Calculated properties

1. GeSi3C3Sn (space group No. 8), +0.5% biaxial strain in the (010) plane: PBEsol on HSE06 bands with spin–orbit coupling (remark: doubtful) hole mobility μ⊥ at 300 K (perpendicular to the strain plane) 50.45 cm2/V·s